First-principles data

We ran HSE06 on C on O's site in a stack of monoclinic HfO2(010) between TiN(001) electrodes with 3.7 more O per nm² (9.9 Å from the electrode's outer plane at interface 1, in the monoclinic HfO2, at a site bonded to 3 Hf, 9.4×10¹³ per cm²) (remark: one site in one model; not checked against measurements) and found that its defect formation energy with E_F fixed at the electrode's Fermi level and graphite and O2 molecules as reservoirs is 8.86 eV.